crystal	case	theory	remark	electron-impact ionization rate coefficient (Maxwellian electrons, kT = 2 eV) [m³/s]	electron-impact ionization rate coefficient (Maxwellian electrons, kT = 3 eV) [m³/s]	electron-impact ionization rate coefficient (Maxwellian electrons, kT = 5 eV) [m³/s]	electron-impact ionization rate coefficient (Maxwellian electrons, kT = 10 eV) [m³/s]
gaseous Hf(OMe)4(OMe2)	name: (dimethyl ether)tetramethoxohafnium	binary-encounter-Bethe (BEB) theory on G0W0 levels//ωB97X-D3(BJ)	not checked against measurements	7.6e-16	6.2e-15	4.1e-14	2.2e-13
gaseous InF3(thf)	name: trifluoro(tetrahydrofuran)indium	binary-encounter-Bethe (BEB) theory on G0W0 levels//ωB97X-D3(BJ)	not checked against measurements	1.2e-16	1.6e-15	1.5e-14	9.7e-14